{"compound": "HfTiSb", "space_group": "P4/nmm", "method": "r2SCAN meta-GGA", "plasma frequency [eV]": 3.63, "rms Fermi velocity [×10⁵ m/s]": 4.15, "resistivity times mean free path [×10⁻¹⁶ Ω m²]": 16.5, "lowest plasma frequency [eV]": 2.45, "highest plasma frequency [eV]": 4.09, "resistivity times mean free path along best axis [×10⁻¹⁶ Ω m²]": 13.3}
{"compound": "Ta5Mo2", "space_group": "C2/m", "method": "r2SCAN meta-GGA", "plasma frequency [eV]": 6.16, "rms Fermi velocity [×10⁵ m/s]": 5.42, "resistivity times mean free path [×10⁻¹⁶ Ω m²]": 7.42, "lowest plasma frequency [eV]": 5.13, "highest plasma frequency [eV]": 7.29, "resistivity times mean free path along best axis [×10⁻¹⁶ Ω m²]": 5.15}
{"compound": "Mn2RuN", "space_group": "R3m", "method": "r2SCAN meta-GGA", "plasma frequency [eV]": 3.35, "rms Fermi velocity [×10⁵ m/s]": 2.91, "resistivity times mean free path [×10⁻¹⁶ Ω m²]": 13.8, "lowest plasma frequency [eV]": 2.93, "highest plasma frequency [eV]": 3.54, "resistivity times mean free path along best axis [×10⁻¹⁶ Ω m²]": 12.8}
{"compound": "LaMgCu2Ga2", "space_group": "P-3m1", "method": "r2SCAN meta-GGA", "plasma frequency [eV]": 4.72, "rms Fermi velocity [×10⁵ m/s]": 5.38, "resistivity times mean free path [×10⁻¹⁶ Ω m²]": 12.7, "lowest plasma frequency [eV]": 3.64, "highest plasma frequency [eV]": 5.18, "resistivity times mean free path along best axis [×10⁻¹⁶ Ω m²]": 11.1}
{"compound": "Pt4Cu5Al", "space_group": "P-1", "method": "r2SCAN meta-GGA", "plasma frequency [eV]": 5.71, "rms Fermi velocity [×10⁵ m/s]": 6.95, "resistivity times mean free path [×10⁻¹⁶ Ω m²]": 11.3, "lowest plasma frequency [eV]": 5.20, "highest plasma frequency [eV]": 6.38, "resistivity times mean free path along best axis [×10⁻¹⁶ Ω m²]": 9.57}
{"compound": "TiMoP2", "space_group": "Imm2", "method": "r2SCAN meta-GGA", "plasma frequency [eV]": 1.62, "rms Fermi velocity [×10⁵ m/s]": 3.81, "resistivity times mean free path [×10⁻¹⁶ Ω m²]": 82.3, "lowest plasma frequency [eV]": 0.98, "highest plasma frequency [eV]": 2.11, "resistivity times mean free path along best axis [×10⁻¹⁶ Ω m²]": 51.0}
{"compound": "Ti6GaSb", "space_group": "Amm2", "method": "r2SCAN meta-GGA", "plasma frequency [eV]": 1.77, "rms Fermi velocity [×10⁵ m/s]": 1.73, "resistivity times mean free path [×10⁻¹⁶ Ω m²]": 28.9, "lowest plasma frequency [eV]": 1.67, "highest plasma frequency [eV]": 1.86, "resistivity times mean free path along best axis [×10⁻¹⁶ Ω m²]": 26.8}
{"compound": "Sr4BiAs2", "space_group": "I-42d", "method": "r2SCAN+rVV10", "plasma frequency [eV]": 1.69, "rms Fermi velocity [×10⁵ m/s]": 1.97, "resistivity times mean free path [×10⁻¹⁶ Ω m²]": 38.8, "lowest plasma frequency [eV]": 1.65, "highest plasma frequency [eV]": 1.72, "resistivity times mean free path along best axis [×10⁻¹⁶ Ω m²]": 38.1}
{"compound": "Ba2Pd6GaBi", "space_group": "C2/m", "method": "r2SCAN meta-GGA", "plasma frequency [eV]": 2.55, "rms Fermi velocity [×10⁵ m/s]": 3.52, "resistivity times mean free path [×10⁻¹⁶ Ω m²]": 29.4, "lowest plasma frequency [eV]": 1.86, "highest plasma frequency [eV]": 2.89, "resistivity times mean free path along best axis [×10⁻¹⁶ Ω m²]": 23.6}
{"compound": "Sr3Ag4Ge2", "space_group": "C2/m", "method": "r2SCAN meta-GGA", "plasma frequency [eV]": 2.78, "rms Fermi velocity [×10⁵ m/s]": 4.00, "resistivity times mean free path [×10⁻¹⁶ Ω m²]": 31.8, "lowest plasma frequency [eV]": 0.87, "highest plasma frequency [eV]": 3.46, "resistivity times mean free path along best axis [×10⁻¹⁶ Ω m²]": 19.4}
{"compound": "Au3GaSb", "space_group": "P21/m", "method": "r2SCAN meta-GGA", "plasma frequency [eV]": 5.26, "rms Fermi velocity [×10⁵ m/s]": 8.89, "resistivity times mean free path [×10⁻¹⁶ Ω m²]": 16.6, "lowest plasma frequency [eV]": 3.41, "highest plasma frequency [eV]": 6.34, "resistivity times mean free path along best axis [×10⁻¹⁶ Ω m²]": 12.4}
{"compound": "Sc5ZnGa4", "space_group": "P4/mmm", "method": "r2SCAN meta-GGA", "plasma frequency [eV]": 3.29, "rms Fermi velocity [×10⁵ m/s]": 4.10, "resistivity times mean free path [×10⁻¹⁶ Ω m²]": 20.9, "lowest plasma frequency [eV]": 2.46, "highest plasma frequency [eV]": 3.64, "resistivity times mean free path along best axis [×10⁻¹⁶ Ω m²]": 17.1}
{"compound": "ZrTi2Au6", "space_group": "C2/m", "method": "r2SCAN meta-GGA", "plasma frequency [eV]": 1.99, "rms Fermi velocity [×10⁵ m/s]": 2.04, "resistivity times mean free path [×10⁻¹⁶ Ω m²]": 28.3, "lowest plasma frequency [eV]": 1.80, "highest plasma frequency [eV]": 2.09, "resistivity times mean free path along best axis [×10⁻¹⁶ Ω m²]": 26.8}
{"compound": "PdAu2Zn8", "space_group": "Imm2", "method": "r2SCAN meta-GGA", "plasma frequency [eV]": 6.44, "rms Fermi velocity [×10⁵ m/s]": 9.72, "resistivity times mean free path [×10⁻¹⁶ Ω m²]": 12.2, "lowest plasma frequency [eV]": 5.24, "highest plasma frequency [eV]": 7.58, "resistivity times mean free path along best axis [×10⁻¹⁶ Ω m²]": 9.58}
{"compound": "TiNbSi2P2", "space_group": "P4mm", "method": "r2SCAN meta-GGA", "plasma frequency [eV]": 3.63, "rms Fermi velocity [×10⁵ m/s]": 5.34, "resistivity times mean free path [×10⁻¹⁶ Ω m²]": 20.7, "lowest plasma frequency [eV]": 1.99, "highest plasma frequency [eV]": 4.22, "resistivity times mean free path along best axis [×10⁻¹⁶ Ω m²]": 15.6}
{"compound": "Sr3TiIrO7", "space_group": "I4mm", "method": "r2SCAN meta-GGA", "plasma frequency [eV]": 2.08, "rms Fermi velocity [×10⁵ m/s]": 3.71, "resistivity times mean free path [×10⁻¹⁶ Ω m²]": 44.1, "lowest plasma frequency [eV]": 0.03, "highest plasma frequency [eV]": 2.55, "resistivity times mean free path along best axis [×10⁻¹⁶ Ω m²]": 29.4}